Relaxed structures from a DFT study of a C vacancy near the interface of Al2O3 on 4H-SiC(0001)

They can include metastable forms and reference structures, such as a clean host or a free molecule. Learned potentials proposed many of the starting structures, and made any amorphous part.

A periodic cell (Al50C74H4O81Si75, charge +1, net moment 1 μB), relaxed in HSE06:
284
Lattice="11.0974 0 0 -0.4268 11.0892 0 0.2194 0.2714 24.2736" pbc="T T T"
C 8.17 0.791 0.131
C 10.321 3.079 0.238
C 7.308 3.742 0.222
C 4.276 4.434 0.19
C 6.48 6.653 0.233
C 0.433 8.207 0.21
C 5.578 9.623 0.192
C 0.053 0.087 0.296
C 5.167 1.516 0.332
C 3.426 7.514 0.302
C 8.672 8.909 0.258
C 2.586 10.476 0.289
C 2.208 2.333 0.383
C 1.285 5.236 0.378
C 9.455 5.976 0.435
Si 6.477 0.262 0.814
Si 8.6 2.517 0.801
Si 4.734 6.189 0.781
Si 6.888 8.399 0.8
Si 0.454 1.837 0.895
Si 5.601 3.268 0.857
Si 7.726 5.446 0.911
Si 1.697 7.015 0.879
Si 3.915 9.209 0.922
Si 0.869 9.897 0.893
Si 8.995 10.678 0.862
Si 3.483 1.071 1
Si 2.629 4.054 1.011
Si 9.909 7.7 0.992
Si 10.701 4.739 1.065
C 6.462 0.3 2.734
C 8.593 2.524 2.733
C 4.73 6.228 2.718
C 6.899 8.442 2.721
C 3.464 1.063 2.844
C 0.486 1.806 2.791
C 5.596 3.273 2.762
C 7.725 5.474 2.797
C 1.742 6.973 2.786
C 9.875 7.711 2.849
C 3.884 9.211 2.795
C 0.908 9.928 2.787
C 9.017 10.671 2.763
C 2.61 4.03 2.858
C 10.711 4.745 2.895
Si 1.748 0.56 3.431
Si 9.862 1.308 3.399
Si 6.885 2.033 3.371
Si 3.905 2.795 3.444
Si 8.989 4.238 3.436
Si 6.011 5 3.394
Si 3.039 5.765 3.42
Si 8.152 7.208 3.408
Si 5.178 7.954 3.364
Si 2.179 8.698 3.419
Si 10.293 9.447 3.422
Si 7.31 10.168 3.381
Si 4.338 10.918 3.423
Si 0.904 3.515 3.468
Si 0.053 6.483 3.462
C 1.751 0.56 5.326
C 9.864 1.314 5.301
C 6.874 2.043 5.281
C 3.893 2.789 5.329
C 0.906 3.519 5.344
C 8.999 4.256 5.324
C 6.012 5.007 5.293
C 3.036 5.754 5.317
C 0.049 6.483 5.339
C 8.148 7.221 5.303
C 5.168 7.961 5.276
C 2.18 8.699 5.317
C 10.292 9.449 5.314
C 7.304 10.176 5.283
C 4.319 10.922 5.309
Si 6.453 0.319 5.916
Si 3.462 1.061 5.939
Si 0.473 1.794 5.946
Si 8.571 2.534 5.927
Si 5.605 3.283 5.924
Si 2.614 4.024 5.944
Si 10.713 4.752 5.942
Si 7.719 5.496 5.923
Si 4.745 6.243 5.922
Si 1.756 6.975 5.936
Si 9.855 7.72 5.914
Si 6.869 8.457 5.914
Si 3.893 9.198 5.924
Si 0.9 9.925 5.946
Si 9.007 10.681 5.92
C 6.441 0.322 7.803
C 3.453 1.065 7.824
C 0.48 1.796 7.828
C 8.566 2.541 7.816
C 5.604 3.293 7.815
C 2.613 4.027 7.833
C 10.714 4.758 7.827
C 7.725 5.507 7.809
C 4.742 6.247 7.814
C 1.75 6.969 7.838
C 9.853 7.722 7.805
C 6.866 8.461 7.804
C 3.883 9.207 7.819
C 9.008 10.686 7.806
C 0.897 9.907 7.863
Si 8.136 0.814 8.436
Si 5.17 1.564 8.432
Si 10.277 3.023 8.433
Si 4.323 4.52 8.447
Si 9.427 5.996 8.435
Si 6.451 6.737 8.447
Si 3.466 7.485 8.428
Si 0.453 8.178 8.379
Si 8.569 8.965 8.415
Si 2.187 2.303 8.461
Si 7.306 3.796 8.458
Si 1.323 5.235 8.463
Si 5.592 9.691 8.455
Si 2.6 10.439 8.487
Si 10.722 11.16 8.467
O 0.381 7.909 10.161
C 8.116 0.808 10.329
C 5.18 1.594 10.303
C 10.257 3.041 10.3
C 9.439 6.029 10.313
C 6.445 6.741 10.333
C 3.413 7.501 10.312
C 8.602 8.97 10.288
C 10.712 11.191 10.329
C 2.192 2.331 10.375
C 7.32 3.828 10.381
C 4.324 4.527 10.352
C 1.317 5.246 10.386
C 5.589 9.683 10.365
C 2.623 10.481 10.371
Si 0.458 1.821 10.914
Si 8.559 2.529 10.89
Si 5.625 3.296 10.931
Si 10.667 4.749 10.949
Si 4.735 6.267 10.934
Si 1.741 6.965 10.907
Si 9.808 7.728 10.927
Si 3.86 9.216 10.939
Si 9.01 10.696 10.89
Si 6.404 0.33 10.97
Si 3.486 1.107 10.966
Si 2.627 4.041 10.97
Si 7.759 5.571 11.027
Si 6.877 8.452 10.988
Si 0.991 10.375 11.429
H 0.41 1.832 12.388
H 4.688 6.279 12.423
O 10.546 4.666 12.529
O 1.648 7.194 12.485
O 9.821 7.944 12.544
O 9.035 10.723 12.532
O 6.208 0.373 12.608
O 3.688 1.194 12.642
O 8.463 2.432 12.56
O 5.632 3.198 12.609
O 6.938 8.319 12.584
O 3.762 9.253 12.603
O 2.81 4.038 12.664
O 7.969 5.754 12.651
Al 4.068 2.834 13.548
Al 4.293 10.856 13.498
Al 8.06 7.386 13.564
Al 2.178 8.467 13.633
Al 10.051 9.467 13.648
Al 9.545 1.06 13.727
Al 6.917 2.323 13.739
Al 9.368 4.062 13.68
Al 2.618 5.203 14.098
O 10.321 2.602 14.177
O 10.421 11.107 14.398
O 7.962 1.012 14.603
O 5.154 1.857 14.634
O 7.734 3.753 14.571
O 2.882 6.943 14.634
O 8.701 8.824 14.603
O 0.561 8.935 14.57
O 2.784 10.115 14.566
O 3.979 4.258 14.8
Al 1.066 10.951 14.8
O 2.003 1.58 14.882
O 1.262 4.45 15.013
O 9.752 5.207 15.04
Al 0.7 2.704 15.097
O 5.2 10.408 15.132
O 7.594 6.782 15.244
Al 7.95 5.102 15.727
Al 6.702 11.163 15.787
Al 0.114 5.444 15.975
Al 3.86 9.587 16.058
Al 8.148 8.344 16.23
Al 4.75 1.342 16.266
O 0.933 6.906 16.444
Al 2.824 7.119 16.424
Al 4.463 4.332 16.489
Al 0.373 8.634 16.494
O 0.576 10.605 16.584
O 10.976 2.351 16.679
O 6.242 4.331 16.79
O 4.521 7.954 16.8
O 2.304 8.836 16.752
O 6.41 1.35 16.903
O 7.389 9.983 16.888
O 3.487 11.071 17.012
O 9.733 8.459 17.104
O 4.053 2.719 17.173
O 3.222 5.498 17.239
O 8.897 5.033 17.313
Al 0.248 0.874 17.554
O 0.347 4.712 17.639
Al 6.865 2.9 17.73
O 7.302 7.417 17.71
Al 10.054 3.54 17.782
Al 1.926 10.37 17.83
O 8.547 2.597 18.099
Al 5.631 7.747 18.191
O 1.855 1.008 18.364
Al 1.888 5.111 18.437
Al 8.635 6.429 18.367
O 9.668 11.198 18.543
Al 3.263 2.043 18.604
O 0.604 9.04 18.615
Al 7.145 10.282 18.679
O 5.565 9.444 18.873
Al 9.919 9.035 18.956
O 2.363 3.497 19.205
O 10.629 2.614 19.273
O 2.759 9.888 19.279
Al 9.162 1.428 19.412
O 6.163 3.431 19.377
O 9.825 7.207 19.395
O 7.383 0.779 19.541
O 4.599 1.145 19.499
O 5.359 6.433 19.509
O 8.213 9.274 19.603
O 1.707 6.395 19.671
Al 4.33 10.427 19.672
O 8.134 5.483 19.774
Al 1.786 8.399 19.849
Al 6.476 5.091 19.96
Al 1 2.824 20.16
Al 5.905 2.031 20.483
O 3.341 8.07 20.675
Al 9.444 6.283 20.925
O 10.211 9.669 20.97
O 1.529 1.347 21.052
Al 4.438 6.861 21.068
O 9.623 1.119 21.209
O 0.692 4.177 21.217
Al 1.525 5.806 21.435
Al 8.518 9.175 21.41
O 4.505 10.285 21.434
O 1.371 9.141 21.518
Al 10.739 11.32 21.507
O 4.421 2.535 21.622
O 3.433 5.442 21.609
O -0.051 6.856 21.715
O 8.291 7.386 21.711
O 7.212 2.324 21.795
O 6.452 5.133 21.79
O 5.732 7.853 21.855
O 9.258 4.695 22.024
O 7.26 10.34 21.968
Al 3.026 9.314 22.07
Al 2.983 1.429 22.155
Al 8.261 0.921 22.389
Al 7.669 3.946 22.529
Al -0.005 8.538 22.523
Al 5.746 9.572 22.501
Al 3.947 4.05 22.639
Al 6.896 6.773 22.578
Al 10.847 4.223 22.758
O 9.355 9.145 23.134
O 2.78 10.957 23.064
O 0.401 0.352 23.157
O 2.611 2.811 23.2
O 1.229 5.277 23.238
O 3.546 8.059 23.168
H 5.358 1.781 23.512
H 9.726 6.295 23.62

A periodic cell (Al50C74H4O81Si75), relaxed in HSE06:
284
Lattice="11.0974 0 0 -0.4268 11.0892 0 0.2194 0.2714 24.2736" pbc="T T T"
C 8.172 0.797 0.125
C 10.318 3.086 0.227
C 7.309 3.749 0.22
C 4.277 4.44 0.184
C 6.479 6.657 0.234
C 0.43 8.21 0.207
C 5.581 9.626 0.189
C 0.051 0.092 0.289
C 5.173 1.522 0.319
C 3.424 7.518 0.29
C 8.671 8.913 0.259
C 2.584 10.481 0.277
C 2.21 2.34 0.371
C 1.283 5.239 0.368
C 9.453 5.981 0.432
Si 6.48 0.267 0.81
Si 8.601 2.523 0.798
Si 4.733 6.193 0.781
Si 6.89 8.401 0.803
Si 0.452 1.844 0.881
Si 5.604 3.275 0.853
Si 7.726 5.452 0.915
Si 1.696 7.018 0.873
Si 3.917 9.212 0.913
Si 0.869 9.901 0.886
Si 8.995 10.682 0.86
Si 3.489 1.077 0.983
Si 2.629 4.061 1.004
Si 9.909 7.702 0.994
Si 10.7 4.745 1.06
C 6.467 0.302 2.727
C 8.596 2.527 2.728
C 4.731 6.231 2.718
C 6.906 8.441 2.723
C 3.476 1.069 2.822
C 0.485 1.815 2.771
C 5.602 3.279 2.756
C 2.613 4.037 2.85
C 7.729 5.479 2.802
C 1.744 6.974 2.778
C 9.88 7.712 2.847
C 3.89 9.21 2.784
C 0.913 9.933 2.775
C 9.019 10.672 2.756
C 10.713 4.751 2.89
Si 1.756 0.575 3.399
Si 9.865 1.308 3.392
Si 6.888 2.034 3.368
Si 3.911 2.803 3.432
Si 8.992 4.24 3.44
Si 6.015 5.006 3.4
Si 3.04 5.772 3.428
Si 8.164 7.211 3.423
Si 5.187 7.953 3.368
Si 2.186 8.696 3.411
Si 10.297 9.446 3.416
Si 7.313 10.165 3.381
Si 4.342 10.917 3.413
Si 0.906 3.522 3.459
Si 0.058 6.487 3.471
C 1.766 0.588 5.271
C 9.868 1.307 5.291
C 6.879 2.037 5.276
C 3.903 2.801 5.311
C 0.909 3.527 5.331
C 9.003 4.252 5.324
C 6.019 5.013 5.299
C 3.035 5.765 5.325
C 0.058 6.483 5.347
C 8.174 7.222 5.322
C 5.186 7.955 5.278
C 2.191 8.699 5.3
C 10.304 9.449 5.3
C 7.31 10.166 5.279
C 4.327 10.915 5.296
Si 6.46 0.309 5.912
Si 3.474 1.071 5.903
Si 0.482 1.8 5.918
Si 8.577 2.526 5.926
Si 5.613 3.284 5.921
Si 2.616 4.03 5.94
Si 10.716 4.752 5.95
Si 7.731 5.497 5.937
Si 4.745 6.245 5.942
Si 6.889 8.448 5.934
Si 3.905 9.182 5.918
Si 0.921 9.955 5.883
Si 9.012 10.666 5.915
Si 1.751 6.991 5.972
Si 9.89 7.727 5.958
C 0.943 10.001 7.724
C 6.45 0.298 7.796
C 3.483 1.084 7.778
C 0.484 1.805 7.795
C 8.569 2.518 7.814
C 5.616 3.287 7.808
C 2.61 4.029 7.824
C 10.713 4.746 7.83
C 7.742 5.502 7.819
C 4.737 6.244 7.836
C 6.893 8.441 7.828
C 3.901 9.177 7.809
C 9.011 10.655 7.797
C 1.734 6.994 7.875
C 9.916 7.734 7.856
Si 8.145 0.779 8.433
Si 5.189 1.553 8.414
Si 2.196 2.292 8.431
Si 10.28 3.004 8.425
Si 4.323 4.508 8.446
Si 2.649 10.454 8.392
Si 10.726 11.166 8.383
Si 7.318 3.783 8.459
Si 1.314 5.243 8.476
Si 9.452 6 8.462
Si 6.452 6.715 8.47
Si 3.433 7.464 8.488
Si 0.532 8.354 8.503
Si 8.613 8.919 8.471
Si 5.607 9.66 8.461
C 8.126 0.723 10.328
C 5.181 1.536 10.285
C 2.198 2.256 10.336
C 10.259 2.914 10.301
C 4.31 4.477 10.34
C 9.427 5.918 10.326
C 2.651 10.428 10.281
C 10.736 11.085 10.261
C 7.315 3.762 10.375
C 1.282 5.129 10.371
C 6.42 6.686 10.353
C 3.301 7.442 10.389
C 8.692 8.844 10.355
C 5.601 9.617 10.368
Si 0.937 9.783 10.657
Si 3.49 1.049 10.93
Si 0.485 1.71 10.876
Si 8.548 2.45 10.886
Si 5.613 3.248 10.916
Si 2.614 3.97 10.948
Si 10.648 4.629 10.931
Si 3.857 9.144 10.943
Si 9.031 10.593 10.887
Si 6.404 0.268 10.969
Si 7.744 5.509 11.043
Si 4.683 6.221 10.957
Si 6.91 8.381 11.009
Si 1.493 6.825 11.095
Si 10.01 7.516 11.1
O 0.926 9.313 12.244
H 0.501 1.658 12.351
H 4.676 6.188 12.447
O 10.527 4.602 12.515
O 9.078 10.672 12.523
O 6.181 0.354 12.604
O 3.624 1.131 12.608
O 8.446 2.38 12.553
O 5.611 3.163 12.588
O 2.778 3.966 12.627
O 6.898 8.27 12.607
O 3.748 9.25 12.594
O 7.937 5.683 12.668
O 1.838 6.708 12.72
O 9.702 7.797 12.716
Al 4.022 2.88 13.539
Al 4.236 10.827 13.46
Al 8.062 7.376 13.572
Al 2.027 8.433 13.599
Al 9.568 1 13.715
Al 6.899 2.289 13.723
Al 9.35 4.021 13.674
Al 10.091 9.381 13.687
Al 2.563 5.393 13.933
O 10.336 2.556 14.137
O 10.528 11.07 14.31
O 2.691 10.139 14.548
O 7.968 0.971 14.591
O 5.119 1.898 14.615
O 7.731 3.709 14.578
O 8.641 8.909 14.637
O 3.938 4.362 14.725
O 2.922 7.086 14.726
O 0.483 8.785 14.682
O 2.024 1.654 14.905
Al 1.096 11.036 14.889
O 1.269 4.518 14.959
Al 0.706 2.777 15.062
O 9.759 5.142 15.061
O 5.137 10.429 15.119
O 7.635 6.777 15.256
Al 7.945 5.083 15.719
Al 6.672 11.143 15.768
Al 0.136 5.455 15.965
Al 3.796 9.595 16.033
Al 4.725 1.355 16.235
Al 8.133 8.362 16.237
Al 4.432 4.369 16.412
Al 2.826 7.149 16.472
Al 0.363 8.61 16.531
O 10.957 2.378 16.643
O 0.948 6.886 16.556
O 0.551 10.653 16.608
O 6.222 4.345 16.748
O 2.274 8.872 16.802
O 6.388 1.357 16.877
O 4.501 8.005 16.851
O 7.349 9.994 16.907
O 3.445 11.098 16.995
O 4.042 2.751 17.135
O 9.711 8.458 17.131
O 8.87 5.041 17.322
O 3.235 5.516 17.254
Al 0.226 0.931 17.572
O 0.34 4.702 17.633
Al 6.84 2.918 17.691
O 7.282 7.434 17.72
Al 10.032 3.558 17.752
Al 1.901 10.405 17.847
O 8.524 2.608 18.085
Al 5.618 7.777 18.212
O 1.839 1.059 18.375
Al 1.876 5.144 18.415
Al 8.622 6.447 18.362
O 9.646 11.22 18.541
Al 3.264 2.084 18.575
O 0.582 9.062 18.632
Al 7.126 10.303 18.688
O 5.553 9.468 18.908
Al 9.899 9.046 18.96
O 10.626 2.613 19.24
O 2.363 3.529 19.198
O 2.72 9.948 19.314
Al 9.144 1.451 19.401
O 6.156 3.449 19.358
O 9.809 7.221 19.404
O 4.592 1.171 19.482
O 5.353 6.451 19.521
O 7.363 0.805 19.55
O 8.2 9.297 19.612
O 1.696 6.417 19.674
Al 4.31 10.453 19.678
O 8.122 5.499 19.775
Al 1.778 8.415 19.846
Al 6.465 5.104 19.953
Al 0.999 2.835 20.13
Al 5.912 2.043 20.458
O 3.356 8.104 20.644
Al 9.428 6.291 20.924
O 10.205 9.688 20.974
O 1.516 1.366 21.051
Al 4.428 6.881 21.07
O 9.614 1.146 21.201
O 0.677 4.181 21.202
Al 1.509 5.811 21.426
Al 8.513 9.187 21.414
O 4.502 10.311 21.441
Al 11.152 0.253 21.5
O 1.367 9.116 21.524
O 4.421 2.549 21.611
O 3.423 5.461 21.609
O 11.027 6.854 21.721
O 8.279 7.398 21.712
O 7.206 2.34 21.79
O 6.441 5.142 21.79
O 5.726 7.869 21.861
O 9.247 4.702 22.02
O 7.26 10.357 21.969
Al 2.982 1.445 22.139
Al 3.022 9.326 22.06
Al 8.256 0.94 22.384
Al 7.659 3.958 22.527
Al -0.014 8.539 22.525
Al 5.745 9.589 22.498
Al 3.948 4.063 22.628
Al 6.887 6.783 22.579
Al 10.839 4.229 22.747
O 0.381 0.349 23.15
O 9.35 9.143 23.134
O 2.763 10.968 23.051
O 2.612 2.823 23.189
O 1.222 5.278 23.228
O 3.537 8.061 23.154
H 5.373 1.792 23.499
H 9.719 6.3 23.618

A periodic cell (Al50C74H4O81Si75, charge -1, net moment 1 μB), relaxed in HSE06:
284
Lattice="11.0974 0 0 -0.4268 11.0892 0 0.2194 0.2714 24.2736" pbc="T T T"
C 8.17 0.794 0.122
C 10.316 3.082 0.222
C 7.306 3.745 0.217
C 4.275 4.435 0.181
C 6.477 6.652 0.229
C 0.428 8.204 0.205
C 5.58 9.623 0.184
C 0.049 0.088 0.285
C 5.17 1.517 0.313
C 3.422 7.513 0.28
C 8.67 8.908 0.255
C 2.581 10.477 0.268
C 2.208 2.335 0.367
C 1.282 5.233 0.366
C 9.452 5.976 0.428
Si 6.478 0.263 0.808
Si 8.599 2.519 0.797
Si 4.731 6.188 0.778
Si 6.887 8.397 0.801
Si 0.45 1.84 0.879
Si 5.601 3.269 0.852
Si 7.724 5.447 0.913
Si 1.695 7.012 0.871
Si 3.914 9.207 0.906
Si 0.867 9.897 0.883
Si 8.993 10.678 0.858
Si 3.486 1.072 0.979
Si 2.628 4.054 1.005
Si 9.907 7.697 0.993
Si 10.699 4.74 1.059
C 6.464 0.296 2.722
C 8.594 2.523 2.724
C 4.73 6.224 2.711
C 6.903 8.435 2.715
C 9.015 10.668 2.749
C 3.474 1.063 2.816
C 0.482 1.81 2.765
C 5.599 3.271 2.752
C 2.612 4.028 2.848
C 7.728 5.473 2.795
C 1.743 6.967 2.773
C 9.877 7.706 2.842
C 3.887 9.205 2.774
C 0.91 9.928 2.768
C 10.712 4.745 2.887
Si 1.754 0.571 3.398
Si 9.864 1.303 3.392
Si 6.887 2.028 3.369
Si 3.909 2.793 3.436
Si 8.992 4.235 3.44
Si 6.014 4.998 3.398
Si 3.039 5.763 3.427
Si 8.16 7.206 3.419
Si 5.182 7.947 3.364
Si 2.184 8.691 3.408
Si 10.293 9.442 3.413
Si 7.31 10.16 3.378
Si 4.339 10.911 3.413
Si 0.904 3.515 3.463
Si 0.056 6.483 3.472
C 1.762 0.585 5.263
C 9.866 1.302 5.287
C 6.88 2.03 5.272
C 3.902 2.788 5.314
C 0.907 3.519 5.332
C 9.006 4.247 5.321
C 6.021 5 5.292
C 3.036 5.753 5.318
C 0.056 6.48 5.346
C 8.166 7.216 5.31
C 5.178 7.947 5.267
C 2.188 8.692 5.289
C 10.296 9.446 5.289
C 7.304 10.16 5.271
C 4.323 10.908 5.294
Si 6.456 0.302 5.914
Si 3.467 1.056 5.916
Si 0.479 1.79 5.927
Si 8.579 2.522 5.929
Si 5.614 3.272 5.924
Si 2.616 4.02 5.945
Si 7.733 5.492 5.936
Si 4.748 6.232 5.935
Si 6.878 8.441 5.926
Si 3.897 9.176 5.921
Si 0.914 9.95 5.877
Si 9.006 10.662 5.914
Si 10.718 4.749 5.957
Si 1.754 6.984 5.973
Si 9.88 7.726 5.956
C 0.93 9.993 7.698
C 6.444 0.292 7.794
C 3.471 1.057 7.792
C 0.477 1.79 7.803
C 8.573 2.518 7.811
C 5.619 3.271 7.808
C 2.612 4.014 7.826
C 10.72 4.746 7.834
C 7.751 5.497 7.813
C 4.749 6.224 7.819
C 9.895 7.739 7.839
C 6.873 8.435 7.81
C 3.89 9.168 7.806
C 8.998 10.655 7.788
C 1.749 6.986 7.862
Si 8.14 0.783 8.436
Si 5.176 1.536 8.421
Si 2.189 2.274 8.442
Si 10.286 3.003 8.437
Si 4.328 4.493 8.443
Si 2.61 10.418 8.427
Si 10.72 11.137 8.4
Si 7.322 3.781 8.458
Si 1.327 5.246 8.479
Si 9.462 6.013 8.463
Si 6.461 6.708 8.462
Si 3.459 7.447 8.479
Si 0.524 8.349 8.483
Si 8.581 8.927 8.462
Si 5.591 9.655 8.461
C 8.107 0.758 10.33
C 5.154 1.515 10.291
C 2.187 2.238 10.347
C 10.277 2.938 10.313
C 4.326 4.456 10.333
C 9.482 5.994 10.329
C 6.463 6.678 10.342
C 8.552 8.9 10.336
C 2.562 10.341 10.312
C 10.716 11.023 10.264
C 7.327 3.779 10.369
C 1.325 5.173 10.374
C 3.451 7.4 10.368
C 5.568 9.629 10.364
Si 0.789 9.478 10.709
Si 3.446 0.988 10.94
Si 0.474 1.662 10.875
Si 8.557 2.476 10.886
Si 5.619 3.233 10.906
Si 2.622 3.964 10.946
Si 10.692 4.687 10.94
Si 4.758 6.188 10.946
Si 3.844 9.132 10.936
Si 8.998 10.617 10.881
Si 6.39 0.268 10.968
Si 7.794 5.535 11.037
Si 9.924 7.715 11.049
Si 6.859 8.396 11.003
Si 1.696 6.897 11.056
H 0.489 1.625 12.351
H 4.745 6.145 12.437
O 0.844 9.422 12.424
O 10.562 4.621 12.523
O 9.07 10.706 12.519
O 6.171 0.329 12.604
O 3.622 1.113 12.622
O 8.444 2.421 12.556
O 5.623 3.159 12.582
O 2.793 3.96 12.628
O 6.862 8.263 12.606
O 3.732 9.23 12.598
O 7.97 5.683 12.67
O 1.92 6.721 12.712
O 9.666 7.834 12.702
Al 4.229 10.802 13.446
Al 4.036 2.881 13.53
Al 8.068 7.415 13.561
Al 2.007 8.441 13.616
Al 9.577 1.004 13.718
Al 6.911 2.325 13.732
Al 9.357 4.047 13.653
Al 10.159 9.391 13.651
Al 2.584 5.407 13.928
O 10.335 2.572 14.135
O 10.517 11.081 14.345
O 7.969 0.997 14.591
O 5.14 1.936 14.627
O 7.742 3.736 14.59
O 8.666 8.938 14.63
O 2.7 10.132 14.577
O 3.951 4.375 14.721
O 0.483 8.761 14.749
O 2.916 7.09 14.756
O 2.025 1.65 14.92
Al 1.096 11.03 14.882
O 1.286 4.522 14.964
Al 0.71 2.781 15.053
O 9.778 5.159 15.063
O 5.131 10.455 15.132
O 7.651 6.803 15.253
Al 7.976 5.113 15.709
Al 6.68 11.159 15.761
Al 0.157 5.462 15.966
Al 3.796 9.601 16.043
Al 4.734 1.353 16.227
Al 8.153 8.384 16.22
Al 4.439 4.372 16.407
Al 2.838 7.154 16.493
O 10.954 2.383 16.642
O 0.965 6.878 16.612
Al 0.372 8.606 16.567
O 0.565 10.656 16.62
O 6.22 4.359 16.76
O 2.29 8.874 16.846
O 6.394 1.363 16.884
O 4.515 8.012 16.852
O 7.356 10.01 16.905
O 3.455 11.106 17.018
O 4.047 2.752 17.13
O 9.71 8.456 17.15
O 8.878 5.055 17.323
O 3.251 5.519 17.268
Al 0.229 0.933 17.557
O 0.345 4.696 17.636
Al 6.841 2.93 17.682
Al 10.033 3.564 17.746
O 7.289 7.449 17.72
Al 1.909 10.421 17.856
O 8.524 2.618 18.083
Al 5.628 7.784 18.21
O 1.835 1.079 18.38
Al 1.877 5.155 18.41
Al 8.632 6.467 18.356
O 9.652 11.231 18.543
Al 3.269 2.093 18.566
O 0.58 9.063 18.639
Al 7.126 10.313 18.683
O 5.554 9.478 18.908
Al 9.899 9.054 18.967
O 10.618 2.629 19.247
O 2.37 3.538 19.199
O 2.702 9.98 19.345
Al 9.146 1.462 19.397
O 6.162 3.454 19.359
O 9.811 7.23 19.416
O 4.594 1.18 19.484
O 5.36 6.456 19.52
O 7.366 0.812 19.553
O 8.199 9.309 19.615
O 1.697 6.422 19.681
Al 4.308 10.461 19.675
O 8.127 5.509 19.769
Al 1.781 8.416 19.843
Al 6.471 5.109 19.945
Al 1.003 2.837 20.117
Al 5.918 2.046 20.452
O 3.373 8.115 20.622
Al 9.425 6.29 20.923
O 1.512 1.369 21.05
O 10.209 9.693 20.973
Al 4.429 6.884 21.064
O 9.611 1.152 21.201
O 0.68 4.178 21.2
Al 1.506 5.809 21.426
Al 8.516 9.189 21.414
O 4.508 10.316 21.44
Al 11.149 0.261 21.496
O 1.37 9.087 21.527
O 4.421 2.553 21.61
O 3.424 5.466 21.608
O 11.02 6.844 21.728
O 8.278 7.399 21.711
O 7.204 2.341 21.791
O 6.445 5.144 21.784
O 5.728 7.871 21.859
O 9.245 4.698 22.016
Al 3.026 9.326 22.049
O 7.263 10.357 21.97
Al 2.983 1.446 22.131
Al 8.255 0.942 22.383
Al 7.657 3.958 22.525
Al -0.013 8.53 22.528
Al 5.748 9.59 22.495
Al 3.945 4.064 22.626
Al 6.886 6.783 22.576
Al 10.838 4.226 22.743
O 2.757 10.966 23.04
O 0.377 0.345 23.146
O 3.535 8.057 23.143
O 9.351 9.139 23.131
O 2.61 2.821 23.185
O 1.226 5.271 23.226
H 5.372 1.788 23.494
H 9.72 6.294 23.614
